PBEsol run on rhombohedral AlRhSr2 [R3m] finished: product of resistivity and electron mean free path in the ab plane = 18.44 10⁻¹⁶ Ω m², out-of-plane (c-axis) ρλ product = 19.98 10⁻¹⁶ Ω m², isotropic Poisson ratio (VRH) = 0.358, polycrystalline longitudinal sound velocity = 3.113 km s⁻¹, polycrystalline transverse sound velocity = 1.462 km s⁻¹, Debye temperature (elastic) = 154.4 K
LDA run on trigonal TiCsO6Cl [P312] (remark: doubtful) finished: hole effective mass mh* harmonically averaged over directions = 2.864 mₑ
PET-OMat-S (machine-learned potential) run on LiVTe2 [P63/mmc], on the lattice of LiNbTe2 finished: lowest zone-centre optic mode frequency (negative when imaginary) = 29.59 1/cm
HSE06 run on rhombohedral RhIr3P4S4 [R3] finished: calculated band-gap energy = 2.66 eV
HSE06 run on tetragonal Ga2ZnV [P4/mmm] finished: density of states within about 0.2 eV of the Fermi energy = 0.318 states/eV per atom, DOS spin polarization near EF = 20.95 %, shear modulus (VRH average) = 62.19 GPa, isotropic Young's modulus in the Voigt–Reuss–Hill (VRH) scheme = 153.7 GPa, C11 = 173.2 GPa, C12 = 49.19 GPa
HSE06 run on monoclinic In3PAsSb [Cm] finished: calculated band-gap energy = 0.39 eV
PBEsol run on trigonal Ga2YGe2 [P-3m1] finished: formation energy per atom = -0.40 eV atom⁻¹
r²SCAN run on cubic RhPtMnHf [F-43m] finished: formation energy per atom = -0.85 eV atom⁻¹